- ScInO3 (space group R-3): SevenNet-l3i5 (machine-learned potential) (remark: without LO-TO splitting) maximum zone-center phonon frequency (no LO-TO splitting) 591 cm-1
- ZrTiN (space group Cmmm): DFT-PBE volume per atom 14.3 Å³ per atom
- InGaNAs (space group P3m1): DFT-PBEsol unit cell dimension a 3.623 Å, cell parameter along the c axis 6.578 Å, density 6.074 g cm⁻³, average nearest-neighbor distance ⟨dNN⟩ 2.239 Å, shortest interatomic distance 2.141 Å
- AlCl3 (space group C2/m), sheet, 1-layer: r2SCAN+rVV10 ionization potential (IP) 8.28 eV
- Hf5NbCN5 (space group P3m1), vanadium-for-hafnium substitution (site 4 of 5), substituted fraction x = 1/15: DFT-PBE energy of substitution 1.54 eV
- zinc-blende ZnS (space group F-43m), (1 1 0) surface, 15.4-Å-thick slab: HSE06@PBE calculated lowest direct bandgap 3.477 eV; vs lab value: bulk ZnS (zincblende, F-43m): band gap 3.8 eV (direct)
- B1 CaS, phosphorus-for-sulfur substitution (PS), P doping level: 6.25%: DFT (LDA) net μ_spin per cell 0.966 Bohr magnetons, maximum atom-resolved spin moment 0.242 Bohr magnetons
- Al3P2As (space group P3m1): DFT (LDA) me* 0.32 m_0
- YSc2N3 (space group I4/mmm), (1 1 0) surface, 9.3-Å-thick slab: SevenNet-l3i5 (machine-learned potential) surface energy σ 0.86 J/m²
- Sb4Se3Te3 (space group C2/m), sheet, 2-layer: PBE+D3(BJ) average nearest-neighbor distance ⟨dNN⟩ 2.889 Å, geometric thickness (center to center of the outermost atoms) 16.98 Å, average layer-to-layer distance 9.730 Å
- ZrSSe (space group P3m1), sheet, 5-layer: PBE+D3(BJ) average nearest-neighbor distance ⟨dNN⟩ 2.596 Å, geometric thickness (center to center of the outermost atoms) 26.62 Å, average layer-to-layer distance 5.892 Å
- CdZnIn4O8 (space group I-4m2), N substituting for O (next to 3 In and 1 Zn), 1 in 16: TPSS net μ_spin per cell 1 Bohr magnetons, maximum atom-resolved spin moment 0.493 Bohr magnetons